Calculated properties

compound; symmetry; system; method; remark; result
SrRuCdH6; #160; -; DFT-r2SCAN; -; heat of formation -0.36 eV atom⁻¹
chalcopyrite CdSnP2; I-42d; -; HISS; -; mean atomic volume 25.0 Å³ per atom
K6O2S; #162; -; DFT-r2SCAN; -; lowest zone-center optical phonon frequency (negative if imaginary) 29.49 cm⁻¹
TaPt; #129; +3% biaxial strain parallel to (100); PET-OMat-S (machine-learned potential); -; mean atomic volume 17.3 Å³ per atom
V2TiReS8; #25; -; HSE06+D3(BJ); -; net magnetization 0.09 Bohr magnetons per atom
Cu4ZrS4; I-42m; -; MACE-MPA-0 (machine-learned potential); -; mean atomic volume 18.7 Å³ per atom
CsScSe2; #164; -; SCAN; doubtful: it includes the strain energy of another functional's geometry; heat of formation -1.80 eV atom⁻¹
calcium thioaluminate (CaAl2S4); #97; -; HISS; without LO-TO splitting; top zone-centre optical mode 535 cm⁻¹
Ag2Ga2STe3; #5; -; DFT-PBEsol; -; CBM effective mass 0.06 m0
K2WO4; I-42m; -; DFT-r2SCAN; -; "lowest zone-center optical phonon frequency (negative if imaginary) 66.21 cm⁻¹; average ε_∞ 2.035; zero-frequency electronic refractive index (directional average) 1.427; linear birefringence (e-ray index minus o-ray index) 0.002"
Pb4SeTe3; #65; -; QSGW; -; calculated minimum direct energy gap 0.688 eV
Sr2H2BrI; P4mm; -; DFT-HSE06; -; θ_D from elastic constants 199.5 K